DFT (r2SCAN) run on FeNi5Pt6 (space group Cmmm) finished: mean Bader basin volume V_Bader of Fe = 9.3 Å³, mean Bader basin volume V_Bader of Ni = 10.0 Å³, mean Bader basin volume V_Bader of Pt = 16.6 Å³
DFT (r2SCAN) run on TiMo3Mn2B4 (space group Amm2) finished: bulk modulus K = 249 GPa
hybrid DFT (HSE06) run on NaAuSe2 (space group P21/c) finished: theoretical bandgap = 1.62 eV
r2SCAN+rVV10 run on C9H8N4 (space group P4_2/n) finished: theoretical bandgap = 6.15 eV